According to r2SCAN, Y2Zn2In (space group P4/mbm) (remark: doubtful: it includes the strain energy of another functional's geometry) has a formation energy of -0.53 eV/atom.

According to PBEsol, NaBa2O6Cl (space group Fm-3m) has a formation energy of -1.41 eV/atom.